r2SCAN+rVV10 predicts that the reaction Si-C + H2S → Si-SH + H-C of one molecule with one Si-C bond in hydrogenated amorphous silicon carbonitride (SiCN:H) with 39% H (modelled as Si36N22C28H54) (at one 1.89 Å bond picked for a low transition state and for a low product, with the attacked Si bonded to 1 H, 1 N and 2 C, and the leaving C to 1 H and 3 Si at angles of 90°, 110° and 146° to the bond, in the product) (remark: the glass is a bond-switching model) has a distance from the attacked Si to the leaving C of 3.84 Å, a distance from the attacked Si to the molecule's S of 2.17 Å, a distance from the molecule's S to the transferred H of 4.03 Å and a distance from the leaving C to the transferred H of 1.10 Å.
rev-vdW-DF2 predicts that Ni(acac)2 adsorbed on Si-terminated NiSi2(111) (acac: acetylacetonate) has a longest C-O bond length within the adsorbate of 1.34 Å.
ωB97M-V//ωB97X-D3(BJ) gives the gas-phase dissociation HfCl(OMe)2⁻ → Hf(OMe)2 + Cl⁻ (remark: not checked against measurements) a dissociation energy at 0 K of 2.04 eV.
r2SCAN on r2SCAN+rVV10 geometries predicts that a C atom (in C7H9O2Si; bonded to 2 C and Si) of the adsorbed product of the step O-SiPh(OMe)2* + H2O → O-SiPh(OH)(OMe)* + MeOH (earlier: SiPh(OMe)3 binds at O-H and loses OMe as MeOH) on amorphous SiO2 with 4.1 OH per nm² (coverage 0.69 per nm²) (remark: one small patch, and a learned potential made the glass; the surface is metastable, as it has a lower form; the product may have lower forms) has a Bader charge of C (ground state) of -0.64 e, a Bader charge of C (with the core hole, counting its charge) of -1.54 e and an adsorbate's gain of Bader electrons with the core hole (which overstates the charge transfer) of 0.08.
LDA predicts that the ferroelectric orthorhombic phase of ZrO2 with 6.25% Ge on cation sites, the dopants filling neighbouring cation layers perpendicular to [010] one after another (0 GPa, relaxed Zr30Ge2O64 supercell, single domain, 1-axis on the long axis, 3-axis on the polarization vector as defined from cubic fluorite) (remark: not checked against measurements) has a piezoelectric constant e33 of -2.25 C/m², a piezoelectric constant e31 of -1.24 C/m², a piezoelectric constant e32 of -2.11 C/m², a piezoelectric constant e15 of -0.27 C/m² and a piezoelectric constant e24 of 0.96 C/m².
r2SCAN+rVV10 gives the reaction [C2H3O2]* + RuCpEt(CO)2 → [C2H3O2]Ru(C5H5)Et(CO)* + CO (RuCpEt(CO)2 = dicarbonyl(cyclopentadienyl)(ethyl)ruthenium) at a full inhibitor layer of acetic acid (bound by AcOH + NH2* → C2H3O2* + NH3; 4.3 per nm²) on a-Si3N4 with 4.3 NH2/nm² and 4.3 NH/nm² (1.16 nm² surface unit cell) (remark: not checked against measurements; from a constrained structure, not a true saddle; its edge-sharing tetrahedra may be unusually reactive; one patch of a glass that a learned potential made; the slab has a lower form) a transition-state energy (relative to the separated reactants) of 1.44 eV and an activation barrier (from the adsorbed state) of 2.28 eV.
rev-vdW-DF2 predicts that the reaction CH3C(CH)CC(CH)CH3* + O* → CH3C(C)CC(CH)CH3* + OH* on Ru(10-11) (remark: not checked against measurements) has a reaction energy (each species adsorbed separately) of 0.29 eV.
HSE06 predicts that a Si dangling bond (backed by two Si and one Ge, a model of the Pb1 centre) near the interface of SiO2 on biaxially strained Si0.75Ge0.25(001) (in-plane lattice constant of Si) (1.0 angstroms inside the Si0.75Ge0.25 from interface 1) (remark: one site in one model; one charge is only metastable; this method failed its lab check on Si and SiC) has a transition level above valence band of Si0.75Ge0.25 (+1/0) of -0.12 eV.
HSE06 on r2SCAN geometries gives the recoil ejection of SiF from the surface of Si(100)-(2×1), with one H on each dimer atom, then modified (H replaced by F: 3.4 per nm²) (kick along the outward normal to the group SiF as a whole, which has 3 Si-Si bonds to the surface and whose Si lies 1.51 Å below the highest atom, 1.18 nm² cell at 0 K) (remark: the same calculation in r2SCAN missed its lab check on differences between elements' cohesive energies) a frozen-atom removal energy (to take neutral SiF far away with every atom frozen) of 6.46 eV.
B3LYP-D4/C-PCM with 12 explicit outer waters gives aqueous [Cu(SO4)(H2O)2]⁻ (T-shaped, singlet, ligand bound by 1 sulfuryl O; ligand, in any protonation state: sulfate) a mean bond length from Cu to the ligand's sulfuryl O of 1.944 Å, a mean bond length from Cu to water of 2.143 Å, a number of hydrogen bonds donated to the outer waters of 3 and a number of hydrogen bonds accepted from the outer waters of 8.
HSE06 predicts that self-trapped holes (a peroxide at charge +2) in amorphous In-Ga-Zn oxide (In:Ga:Zn = 5:1:3) (on atoms within a few Å of an O site at the top of the valence band, originally bonded to Zn at 1.95 Å, Zn at 2.05 Å, In at 2.15 Å, In at 2.19 Å, Fermi level at the conduction band minimum, against the perfect film) (remark: a learned potential made the glass; not checked against measurements, and a related check on crystals missed; one site in one model) has a formation energy (charge +2) of 2.91 eV.
r2SCAN-D4/SMD//B3LYP-D4 with 12 explicit outer waters predicts that the aqueous equilibrium [AgI2(H2O)]⁻ + I⁻ ⇌ [AgI3]²⁻ + H2O (remark: the same calculation in ωB97M-V/SMD missed its lab check; the method's mean absolute error on like measurements is 1.9 log units) has a log10 of the binding constant at 25 °C of -0.4.